First-principles data

DFT (PBEsol) gives Te substituting for Se in Mg2ZnSSe2 (space group Cmc21) (1 in 16) a theoretical max. energy gap near EF of 2.296 eV and a theoretical energy gap between occupied and unoccupied states of 2.296 eV.
WC gives cadmoselite (CdSe) a theoretical max. energy gap near EF of 0.499 eV and a theoretical energy gap between occupied and unoccupied states of 0.499 eV. Experimentally, CdSe (P63mc) has a band gap of 1.74 eV (hexagonal).
hybrid DFT (HSE06) gives Ge at the As position (site 3 of 3) in ordered In0.125Ga0.875P0.25As0.75 (space group #35) (1 in 12) a theoretical max. energy gap near EF of 1.154 eV and a theoretical energy gap between occupied and unoccupied states of 0.000 eV.
DFT (PBEsol) gives As substituting for S in CsYbS2 (space group R-3m) (1 in 14) (remark: 4f levels left out; 4f moments left out) a theoretical max. energy gap near EF of 1.222 eV and a theoretical energy gap between occupied and unoccupied states of 0.000 eV.
hybrid DFT (HSE06) predicts that BeZn3O4 (space group #31) has a theoretical max. energy gap near EF of 3.478 eV and a theoretical energy gap between occupied and unoccupied states of 3.478 eV.
DFT (r2SCAN) gives Rb substituting for K in KNaC2 (space group Pnma) (1 in 8) a theoretical max. energy gap near EF of 4.427 eV and a theoretical energy gap between occupied and unoccupied states of 4.427 eV.
DSH gives CdCN2 (space group #166) a theoretical max. energy gap near EF of 4.486 eV and a theoretical energy gap between occupied and unoccupied states of 4.486 eV.
B3PW91 gives Ga6AlP6As (space group #160) a theoretical max. energy gap near EF of 2.446 eV and a theoretical energy gap between occupied and unoccupied states of 2.446 eV.
sX-LDA gives a nanosheet of Sb2S3 a theoretical max. energy gap near EF of 1.231 eV and a theoretical energy gap between occupied and unoccupied states of 1.231 eV.
r2SCANh predicts that titanite-type CaGe2O5 (space group #15) has a theoretical max. energy gap near EF of 4.496 eV and a theoretical energy gap between occupied and unoccupied states of 4.496 eV.
r2SCANh predicts that Al3As2Sb (space group #6) has a theoretical max. energy gap near EF of 1.708 eV and a theoretical energy gap between occupied and unoccupied states of 1.708 eV.
BEEF-vdW predicts that As substituting for S (site 2 of 2) in Cd3Zn3S2Se4 (space group Cm) (1 in 6) has a theoretical max. energy gap near EF of 0.830 eV and a theoretical energy gap between occupied and unoccupied states of 0.000 eV.